Computed values

Compound & System & Theory & Remark & Result \\
\hline
180° domain wall on the (10$\bar{1}$0) plane in wurtzite Al$_{0.667}$Mg$_{0.167}$Ti$_{0.167}$N & the zigzag inversion boundary IDB*, one random arrangement of 216 sites & PBEsol on r²SCAN+rVV10 geometries & not checked against measurements & wall energy 182 mJ/m²; mean barrier for the wall to move one step, held flat 342 mJ/m² \\
the 180° domain wall on (10-10) in wurtzite CuBr & the zigzag inversion boundary IDB*, at -3% biaxial strain across the polar axis & r²SCAN & not checked against measurements; a lower form on the path isn't counted & wall energy -47.1 mJ/m²; barrier for the whole wall to move one step 87.0 mJ/m² \\
180° DW on (110) in o-HfO$_{2}$ (Pca21) & with the tetragonal pattern kept and the polar layers shifted by half a cell & LDA on r²SCAN+rVV10 geometries & not checked against measurements & wall energy 471.1 mJ/m²; barrier for the whole wall to move one step (with oxygen staying in its cation tetrahedron) 44.5 mJ/m² \\
180° domain wall on the (10$\bar{1}$0) plane in wurtzite Al$_{0.583}$Y$_{0.417}$N & the zigzag inversion boundary IDB*, one random arrangement of 216 sites & LDA on r²SCAN+rVV10 geometries & not checked against measurements; the walls aren't all flat & wall energy 98 mJ/m²; mean barrier for the wall to move one step, held flat 240 mJ/m² \\
180° DW on (100) in o-ZrO$_{2}$ (Pca21) & with the tetragonal pattern reversed and the polar layers in register, strained across the polar axis by 0% along a and +3% along b & r²SCAN+rVV10 & not checked against measurements & wall energy 286.3 mJ/m²; barrier for the whole wall to move one step (with oxygen crossing the cation plane) 13.5 mJ/m²; field that removes the barrier for the whole wall to move at 0 K (with oxygen crossing the cation plane) 1.7 MV/cm; change in polarization across the wall (with oxygen crossing the cation plane) 135.8 μC/cm²; expansion across the wall -8 pm \\
180° domain wall on the (11$\bar{2}$0) plane in wurtzite Al$_{0.167}$Ga$_{0.833}$N & the armchair inversion boundary, one random arrangement of 240 sites & PBEsol on r²SCAN+rVV10 geometries & not checked against measurements & wall energy 357 mJ/m²; mean barrier for the wall to move one step, held flat 313 mJ/m² \\
180° DW on (110) in o-Zr$_{0.75}$Hf$_{0.25}$O$_{2}$ (Pca21) & with the tetragonal pattern kept and the polar layers in register, cations ordered with one Hf in each 12-atom cell & HSE06 on r²SCAN+rVV10 geometries & not checked against measurements; the cell's two walls differ & wall energy 279.6 mJ/m²; barrier for the whole wall to move one step (with oxygen staying in its cation tetrahedron) 47.3 mJ/m² \\
180° DW on (010) in o-Hf$_{0.5}$Zr$_{0.5}$O$_{2}$ (Pca21) & with the tetragonal pattern kept and the polar layers shifted by half a cell, cations ordered in planes that alternate along c & r²SCAN & not checked against measurements & wall energy 315.5 mJ/m²; barrier for the whole wall to move one step (with oxygen staying in its cation tetrahedron) 71.4 mJ/m²; change in polarization across the wall (with oxygen staying in its cation tetrahedron) 103.7 μC/cm² \\
the 180° domain wall on (010) in polar orthorhombic (Pca21) Hf0.889La0.056Ta0.056O2 & with the tetragonal pattern kept and the polar layers in register, one random arrangement of 216 sites & r²SCAN on r²SCAN+rVV10 geometries & not checked against measurements; a layer may have turned towards the monoclinic phase & wall energy 282 mJ/m² \\
180° DW on (010) in o-Hf$_{0.750}$Ce$_{0.250}$O$_{2}$ (Pca21) & with the tetragonal pattern kept and the polar layers in register, one random arrangement of 216 sites & r²SCAN on r²SCAN+rVV10 geometries & not checked against measurements; the walls aren't all flat & wall energy 76 mJ/m² \\
180° domain wall on the (11$\bar{2}$0) plane in wurtzite ZnO & the armchair inversion boundary, at +3% biaxial strain across the polar axis & LDA on r²SCAN+rVV10 geometries & not checked against measurements & wall energy 171.9 mJ/m²; barrier for the whole wall to move one step 91.1 mJ/m² \\
the 180° domain wall on (31-40) in wurtzite AlP & an IDB* with a kink every 3½ cells, whose step moves those kinks, at -3% biaxial strain across the polar axis & LDA on r²SCAN+rVV10 geometries & not checked against measurements & wall energy 283.6 mJ/m²; barrier for the whole wall to move one step 137.5 mJ/m² \\
180° domain wall on the (11$\bar{2}$0) plane in wurtzite Al$_{0.875}$B$_{0.125}$N & the armchair inversion boundary, one random arrangement of 240 sites & r²SCAN on r²SCAN+rVV10 geometries & not checked against measurements & wall energy 302 mJ/m²; mean barrier for the wall to move one step, held flat 274 mJ/m² \\
180° domain wall on the (11$\bar{2}$0) plane in wurtzite Zn$_{0.833}$Cd$_{0.167}$O & the armchair inversion boundary, one random arrangement of 240 sites & LDA on r²SCAN+rVV10 geometries & not checked against measurements & wall energy 197 mJ/m²; mean barrier for the wall to move one step, held flat 143 mJ/m² \\
the 180° domain wall on (10-10) in wurtzite Al0.574Mg0.213Hf0.213N & the zigzag inversion boundary IDB*, one random arrangement of 216 sites & r²SCAN on r²SCAN+rVV10 geometries & not checked against measurements & wall energy 181 mJ/m²; mean barrier for the wall to move one step, held flat 243 mJ/m² \\
180° domain wall on the (31$\bar{4}$0) plane in wurtzite GaN & an IDB* with a kink every 3½ cells, whose step moves those kinks, at +3% biaxial strain across the polar axis & GGA-PBEsol & not checked against measurements & wall energy 293.8 mJ/m²; barrier for the whole wall to move one step 117.9 mJ/m²; change in polarization across the wall 246.4 μC/cm² \\
the 180° domain wall on (010) in polar orthorhombic (Pca21) Hf0.750Ce0.250O2 & with the tetragonal pattern reversed and the polar layers in register, which is locally Pbca, one random arrangement of 168 sites & PBEsol on r²SCAN+rVV10 geometries & not checked against measurements & wall energy -6 mJ/m²; mean barrier for the wall to move one step, held flat (with oxygen crossing the cation plane) 352 mJ/m² \\
180° (11$\bar{2}$0) domain wall in the R3c phase of LiNbO$_{3}$ & the Y wall, at +3% biaxial strain across the polar axis & r²SCAN & not checked against measurements & wall energy 157 mJ/m²; barrier for the whole wall to move one step 35.4 mJ/m²; change in polarization across the wall 158.5 μC/cm² \\
the 180° domain wall on (010) in polar orthorhombic (Pca21) Zr0.875Ce0.125O2 & with the tetragonal pattern reversed and the polar layers in register, which is locally Pbca, one random arrangement of 168 sites & r²SCAN+rVV10 & not checked against measurements & wall energy -24 mJ/m²; mean barrier for the wall to move one step, held flat (with oxygen crossing the cation plane) 236 mJ/m² \\
180° DW on (100) in tetragonal PbTi$_{0.583}$Zr$_{0.417}$O$_{3}$ & one random arrangement of 180 sites & r²SCAN+rVV10 & not checked against measurements & wall energy 142 mJ/m² \\
the 180° domain wall on (010) in polar orthorhombic (Pca21) Zr0.806Ti0.194O2 & with the tetragonal pattern kept and the polar layers in register, one random arrangement of 216 sites & r²SCAN+rVV10 & not checked against measurements; the walls aren't all flat & wall energy 76 mJ/m² \\
180° domain wall on the (10$\bar{1}$0) plane in wurtzite Zn$_{0.750}$Cd$_{0.250}$O & the zigzag inversion boundary IDB*, one random arrangement of 216 sites & LDA on r²SCAN+rVV10 geometries & not checked against measurements & wall energy 153 mJ/m²; mean barrier for the wall to move one step, held flat 233 mJ/m² \\
180° domain wall on the (11$\bar{2}$0) plane in wurtzite BeO & the armchair inversion boundary, at -4% biaxial strain across the polar axis & HSE06 on r²SCAN+rVV10 geometries & not checked against measurements & wall energy 285.3 mJ/m²; barrier for the whole wall to move one step 384.8 mJ/m² \\
180° domain wall on the (10$\bar{1}$0) plane in wurtzite Al$_{0.833}$B$_{0.167}$N & the zigzag inversion boundary IDB*, one random arrangement of 216 sites & PBEsol on r²SCAN+rVV10 geometries & not checked against measurements & wall energy 249 mJ/m²; mean barrier for the wall to move one step, held flat 445 mJ/m² \\
180° domain wall on the (10$\bar{1}$0) plane in wurtzite BN & the zigzag inversion boundary IDB*, at -2% biaxial strain across the polar axis & HSE06 on r²SCAN+rVV10 geometries & not checked against measurements & wall energy 905.6 mJ/m² \\
180° domain wall on the (11$\bar{2}$0) plane in wurtzite Al$_{0.333}$Ga$_{0.667}$N & the armchair inversion boundary, one random arrangement of 240 sites & HSE06 on r²SCAN+rVV10 geometries & not checked against measurements & wall energy 349 mJ/m²; mean barrier for the wall to move one step, held flat 344 mJ/m² \\
180° domain wall on the (21$\bar{3}$0) plane in wurtzite Zn$_{0.583}$Mg$_{0.417}$O & an IDB* with a kink every 2½ cells, whose step moves those kinks, one random arrangement of 216 sites & PBEsol on r²SCAN+rVV10 geometries & not checked against measurements & wall energy 168 mJ/m² \\
180° domain wall on the (31$\bar{4}$0) plane in wurtzite GaP & an IDB* with a kink every 3½ cells, whose step moves those kinks, at -3% biaxial strain across the polar axis & r²SCAN & not checked against measurements & wall energy 336.9 mJ/m²; barrier for the whole wall to move one step 168.2 mJ/m²; change in polarization across the wall 199.8 μC/cm² \\
180° DW on (010) in o-Hf$_{0.625}$Zr$_{0.375}$O$_{2}$ (Pca21) & with the tetragonal pattern reversed and the polar layers in register, which is locally Pbca, one random arrangement of 168 sites & r²SCAN on r²SCAN+rVV10 geometries & not checked against measurements & wall energy -21 mJ/m²; mean barrier for the wall to move one step, held flat (with oxygen staying in its cation tetrahedron) 588 mJ/m² \\
180° domain wall on the (11$\bar{2}$0) plane in wurtzite Al$_{0.792}$B$_{0.208}$N & the armchair inversion boundary, one random arrangement of 240 sites & PBEsol on r²SCAN+rVV10 geometries & not checked against measurements; a lower form on the path isn't counted & wall energy 351 mJ/m² \\
180° domain wall on the (10$\bar{1}$0) plane in wurtzite Al$_{0.833}$Mg$_{0.083}$Hf$_{0.083}$N & the zigzag inversion boundary IDB*, one random arrangement of 216 sites & LDA on r²SCAN+rVV10 geometries & not checked against measurements & wall energy 217 mJ/m² \\
180° DW on (010) in o-Hf$_{0.750}$Zr$_{0.250}$O$_{2}$ (Pca21) & with the tetragonal pattern reversed and the polar layers in register, which is locally Pbca, one random arrangement of 168 sites & LDA on r²SCAN+rVV10 geometries & not checked against measurements & wall energy -38 mJ/m²; mean barrier for the wall to move one step, held flat (with oxygen crossing the cation plane) 265 mJ/m² \\